Computed values

amorphous In-Ga mixed oxide with a molar In-to-Ga ratio of 1:1, O atom (bonded to 1 In and 2 Ga; 3.21 Å from the defect) at interstitial H (charge -1; as a hydroxyl; nearest metals Ga at 2.4 Å, In at 2.5 Å, In at 2.6 Å, Ga at 2.6 Å and Ga at 2.8 Å) | r2SCAN meta-GGA (remark: such values missed their lab check; a learned potential made the glass; it may ionize in a larger cell; metals trap two of the electrons, and in HSE06 such forms are almost never as stable as charge +1; includes a lasting rearrangement of the glass) | quadrupole coupling C_Q of ¹⁷O 5.28 MHz | field-gradient asymmetry η 0.38
amorphous In-Zn mixed oxide with a molar In-to-Zn ratio of 2:1, O atom (bonded to 2 In and 2 Zn at 1.96 to 2.35 Å), no defects, quench #5 | r2SCAN meta-GGA (remark: such values missed their lab check; a learned potential made the glass) | quadrupole coupling C_Q of ¹⁷O -2.65 MHz | field-gradient asymmetry η 0.16
amorphous In-Ga oxide (In:Ga = 2:1), O atom (bonded to 3 In and 1 Ga at 1.91 to 2.27 Å), defect-free, quenched sample 5 | HSE06 on r2SCAN geometries (remark: such values missed their lab check; a learned potential made the glass) | quadrupole coupling C_Q of ¹⁷O -1.73 MHz
amorphous In2O3, O atom (bonded to 4 In; 3.00 Å from the defect) at an O vacancy holding one H (charge +1; as H on metal; the missing O was bonded to 4 In; nearest metals In at 2.0 Å, In at 2.4 Å, In at 2.5 Å, In at 2.6 Å and In at 3.4 Å) | LAK on r2SCAN geometries (remark: such values missed their lab check; a learned potential made the glass) | quadrupole coupling C_Q of ¹⁷O -0.89 MHz
amorphous InGaZnO_x (In/Ga/Zn molar ratio 2/3/1), O atom (bonded to 2 Ga and 1 Zn; 3.51 Å from the defect) at an O vacancy (charge +2; the missing O was bonded to 1 In, 1 Ga and 1 Zn; nearest metals Zn at 1.7 Å, Ga at 1.9 Å, In at 2.3 Å, Ga at 3.5 Å and Ga at 3.8 Å) | r2SCAN meta-GGA (remark: such values missed their lab check; a learned potential made the glass) | quadrupole coupling C_Q of ¹⁷O 6.10 MHz | field-gradient asymmetry η 0.20
amorphous Ga-Zn mixed oxide with a molar Ga-to-Zn ratio of 5:1, O atom (bonded to 2 Ga and 1 Zn; 3.17 Å from the defect) at interstitial H (charge -1; as a hydroxyl; nearest metals Zn at 2.3 Å, Ga at 2.3 Å, Ga at 2.4 Å, Ga at 2.7 Å and Ga at 3.0 Å) | r2SCAN meta-GGA (remark: such values missed their lab check; a learned potential made the glass; metals trap two of the electrons; includes a lasting rearrangement of the glass) | quadrupole coupling C_Q of ¹⁷O 2.67 MHz | field-gradient asymmetry η 0.79
amorphous In-Ga mixed oxide with a molar In-to-Ga ratio of 1:5, O atom (bonded to 3 Ga at 1.84 to 1.88 Å) (the higher in coupling of 2 such), no defects, quench #6 | HSE06 on r2SCAN geometries (remark: such values missed their lab check; a learned potential made the glass) | quadrupole coupling C_Q of ¹⁷O 6.34 MHz
amorphous In-Zn mixed oxide with a molar In-to-Zn ratio of 1:5, O atom (bonded to 1 In and 3 Zn; 3.76 Å from the defect) at an O vacancy (charge +2; the missing O was bonded to 3 In and 1 Zn; nearest metals In at 2.3 Å, In at 2.4 Å, In at 2.7 Å, Zn at 2.8 Å and Zn at 3.2 Å) | r2SCAN meta-GGA (remark: such values missed their lab check; a learned potential made the glass) | quadrupole coupling C_Q of ¹⁷O 2.88 MHz | field-gradient asymmetry η 0.59
amorphous InGaZnO_x (In/Ga/Zn molar ratio 2/1/2), O atom (bonded to 1 In, 1 Ga and 2 Zn; 3.41 Å from the defect) at an O vacancy (charge 0; the missing O was bonded to 2 In and 1 Zn; nearest metals In at 1.9 Å, Zn at 2.3 Å, Zn at 2.6 Å, In at 2.7 Å and Zn at 3.2 Å) | HSE06 on r2SCAN geometries (remark: such values missed their lab check; a learned potential made the glass; it may ionize in a larger cell) | quadrupole coupling C_Q of ¹⁷O 1.50 MHz
amorphous Ga-Zn oxide (Ga:Zn = 1:5), O atom (bonded to 4 Zn; 3.38 Å from the defect) at an O vacancy (charge 0; the missing O was bonded to 1 Ga and 2 Zn; nearest metals Ga at 1.5 Å, Zn at 1.5 Å, Zn at 1.8 Å, Ga at 3.1 Å and Zn at 3.2 Å) | HSE06 on r2SCAN geometries (remark: such values missed their lab check; a learned potential made the glass) | quadrupole coupling C_Q of ¹⁷O -2.78 MHz
amorphous InGaZnO_x (In/Ga/Zn molar ratio 10/1/1), O atom (bonded to 4 In; 3.09 Å from the defect) (the higher in coupling of 2 such) at an O vacancy holding two H (charge +2; as one H on metal and a hydroxyl; the missing O was bonded to 2 In and 1 Ga; nearest metals Ga at 1.8 Å, In at 2.0 Å, In at 2.3 Å, In at 3.2 Å and In at 3.5 Å) | LAK on r2SCAN geometries (remark: such values missed their lab check; a learned potential made the glass) | quadrupole coupling C_Q of ¹⁷O 1.82 MHz
amorphous Ga-Zn mixed oxide with a molar Ga-to-Zn ratio of 2:1, O atom (bonded to 2 Ga and 1 Zn at 1.83 to 1.94 Å) (the higher in coupling of 2 such), no defects, quench #4 | HSE06 on r2SCAN geometries (remark: such values missed their lab check; a learned potential made the glass) | quadrupole coupling C_Q of ¹⁷O 5.96 MHz
amorphous Ga-Zn oxide (Ga:Zn = 1:1), O atom (bonded to 3 Zn; to 1 Ga and 2 Zn without the defect; 3.20 Å from the defect) at an O vacancy holding two H (charge 0; as two H on metals; the missing O was bonded to 2 Ga and 1 Zn; nearest metals Ga at 1.7 Å, Ga at 2.9 Å, Ga at 3.1 Å, Zn at 3.6 Å and Ga at 3.7 Å) | r2SCAN meta-GGA (remark: such values missed their lab check; a learned potential made the glass; includes a lasting rearrangement of the glass; the sign means little, as η is near 1) | quadrupole coupling C_Q of ¹⁷O 3.72 MHz | field-gradient asymmetry η 0.93
amorphous Ga-Zn mixed oxide with a molar Ga-to-Zn ratio of 1:2, O atom (bonded to 1 Ga and 3 Zn; 2.83 Å from the defect) at an O vacancy holding two H (charge +2; as one H on metal and a hydroxyl; the missing O was bonded to 1 Ga and 3 Zn; nearest metals Ga at 1.7 Å, Zn at 2.1 Å, Zn at 2.3 Å, Zn at 2.9 Å and Ga at 3.4 Å) | r2SCAN meta-GGA (remark: such values missed their lab check; a learned potential made the glass) | quadrupole coupling C_Q of ¹⁷O 2.66 MHz | field-gradient asymmetry η 0.80
amorphous InGaZnO_x (In/Ga/Zn molar ratio 5/1/3), O atom (bonded to 1 In and 3 Zn at 1.96 to 2.11 Å), no defects, quench #6 | r2SCAN meta-GGA (remark: such values missed their lab check; a learned potential made the glass) | quadrupole coupling C_Q of ¹⁷O 2.47 MHz | field-gradient asymmetry η 0.56
amorphous-phase Ga2O3, O atom (bonded to 3 Ga at 1.84 to 2.10 Å) (the lower in coupling of 2 such), no defects, quench #7 | HSE06 on r2SCAN geometries (remark: such values missed their lab check; a learned potential made the glass) | quadrupole coupling C_Q of ¹⁷O 4.46 MHz
amorphous InGaZnO_x (In/Ga/Zn molar ratio 2/1/3), O atom (bonded to 1 In, 1 Ga and 1 Zn at 1.85 to 2.14 Å), no defects, quench #7 | HSE06 on r2SCAN geometries (remark: such values missed their lab check; a learned potential made the glass) | quadrupole coupling C_Q of ¹⁷O 4.42 MHz
amorphous In-Ga-Zn oxide (In:Ga:Zn = 4:1:1), O atom (bonded to 3 In at 2.03 to 2.17 Å), defect-free, quenched sample 6 | r2SCAN meta-GGA (remark: such values missed their lab check; a learned potential made the glass) | quadrupole coupling C_Q of ¹⁷O 4.75 MHz | field-gradient asymmetry η 0.18
amorphous InGaZnO_x (In/Ga/Zn molar ratio 3/1/1), O atom (bonded to 3 In and 1 Ga; to 2 In and 1 Ga without the defect; 3.04 Å from the defect) at an O vacancy holding one H (charge -1; as H on metal; the missing O was bonded to 2 In and 2 Zn; nearest metals Zn at 1.7 Å, Zn at 1.9 Å, In at 2.4 Å, Zn at 2.5 Å and Ga at 3.2 Å) | r2SCAN meta-GGA (remark: such values missed their lab check; a learned potential made the glass; it may ionize in a larger cell; metals trap two of the electrons, and in HSE06 such forms are almost never as stable as charge +1; includes a lasting rearrangement of the glass) | quadrupole coupling C_Q of ¹⁷O 3.68 MHz | field-gradient asymmetry η 0.53
amorphous In-Ga-Zn oxide (In:Ga:Zn = 1:3:6), O atom (bonded to 2 Ga and 2 Zn; 3.46 Å from the defect) at interstitial H (charge +1; as a hydroxyl; nearest metals Ga at 2.4 Å, Zn at 2.6 Å, Zn at 2.6 Å, Ga at 2.8 Å and Zn at 3.1 Å) | r2SCAN meta-GGA (remark: such values missed their lab check; a learned potential made the glass) | quadrupole coupling C_Q of ¹⁷O 3.33 MHz | field-gradient asymmetry η 0.59
amorphous InGaZnO_x (In/Ga/Zn molar ratio 1/1/2), O atom (bonded to 2 In and 1 Ga; 3.68 Å from the defect) at interstitial H (charge +1; as a hydroxyl; nearest metals In at 2.7 Å, In at 2.8 Å, Zn at 2.9 Å, Zn at 2.9 Å and Ga at 3.1 Å) | r2SCAN meta-GGA (remark: such values missed their lab check; a learned potential made the glass) | quadrupole coupling C_Q of ¹⁷O 5.17 MHz | field-gradient asymmetry η 0.40
amorphous In-Ga-Zn oxide (In:Ga:Zn = 3:1:2), O atom (bonded to 3 In and 1 Zn; 2.94 Å from the defect) at an O vacancy (charge 0; the missing O was bonded to 3 In and 1 Ga; nearest metals In at 1.5 Å, Ga at 1.8 Å, In at 2.3 Å, In at 2.4 Å and Zn at 3.0 Å) | r2SCAN meta-GGA (remark: such values missed their lab check; a learned potential made the glass; it may ionize in a larger cell; the sign means little, as η is near 1) | quadrupole coupling C_Q of ¹⁷O -2.30 MHz | field-gradient asymmetry η 0.91
amorphous In-Ga-Zn oxide (In:Ga:Zn = 3:2:1), O atom (bonded to 2 In and 2 Ga; 2.47 Å from the defect) at interstitial H (charge -1; as H on metal; nearest metals In at 1.8 Å, In at 1.9 Å, Ga at 2.9 Å, Ga at 3.0 Å and Ga at 3.1 Å) | r2SCAN meta-GGA (remark: such values missed their lab check; a learned potential made the glass; usually not the lowest form at this charge; includes a lasting rearrangement of the glass) | quadrupole coupling C_Q of ¹⁷O -2.96 MHz | field-gradient asymmetry η 0.86
amorphous In-Ga mixed oxide with a molar In-to-Ga ratio of 1:2, O atom (bonded to 2 In and 1 Ga at 1.85 to 2.24 Å), no defects, quench #4 | r2SCAN meta-GGA (remark: such values missed their lab check; a learned potential made the glass; the sign means little, as η is near 1) | quadrupole coupling C_Q of ¹⁷O 3.55 MHz | field-gradient asymmetry η 0.96
amorphous In-Ga oxide (In:Ga = 3:1), O atom (bonded to 3 In and 1 Ga; 2.90 Å from the defect) at an O vacancy (charge +2; the missing O was bonded to 3 In and 1 Ga; nearest metals In at 1.9 Å, In at 2.2 Å, Ga at 2.4 Å, In at 2.6 Å and In at 3.3 Å) | HSE06 on r2SCAN geometries (remark: such values missed their lab check; a learned potential made the glass; the sign means little, as η is near 1) | quadrupole coupling C_Q of ¹⁷O -1.87 MHz
amorphous InGaZnO_x (In/Ga/Zn molar ratio 1/1/4), O atom (bonded to 1 In and 3 Zn; 3.06 Å from the defect) at an O vacancy with one H 4.2 Å away (charge -1; as H on metal; the missing O was bonded to 4 Zn; the metals nearest to the vacant site are Zn at 1.5 Å, Zn at 1.7 Å, In at 2.1 Å, Zn at 2.7 Å and Zn at 3.3 Å) | LAK on r2SCAN geometries (remark: such values missed their lab check; a learned potential made the glass; it may ionize in a larger cell; metals trap two of the electrons, and in HSE06 such forms are almost never as stable as charge +1) | quadrupole coupling C_Q of ¹⁷O 2.72 MHz
amorphous In-Zn mixed oxide with a molar In-to-Zn ratio of 5:1, O atom (bonded to 3 In; 1.57 Å from the defect) at interstitial H (charge +1; as a hydroxyl; nearest metals In at 2.6 Å, In at 2.7 Å, In at 2.8 Å, In at 2.9 Å and In at 3.0 Å) | HSE06 on r2SCAN geometries (remark: such values missed their lab check; a learned potential made the glass) | quadrupole coupling C_Q of ¹⁷O 3.39 MHz
amorphous-phase InGaZnO4, O atom (bonded to 3 In and 1 Zn; 3.11 Å from the defect) at an O vacancy holding one H (charge -1; as H on metal; the missing O was bonded to 1 In and 2 Ga; nearest metals Ga at 1.7 Å, Ga at 1.8 Å, In at 2.4 Å, Zn at 2.8 Å and Zn at 3.2 Å) | LAK on r2SCAN geometries (remark: such values missed their lab check; a learned potential made the glass; metals trap two of the electrons, and in HSE06 such forms are almost never as stable as charge +1) | quadrupole coupling C_Q of ¹⁷O -2.42 MHz
amorphous In-Zn mixed oxide with a molar In-to-Zn ratio of 1:2, O atom (bonded to 2 In and 2 Zn at 2.04 to 2.28 Å), no defects, quench #5 | r2SCAN meta-GGA (remark: such values missed their lab check; a learned potential made the glass) | quadrupole coupling C_Q of ¹⁷O -2.79 MHz | field-gradient asymmetry η 0.64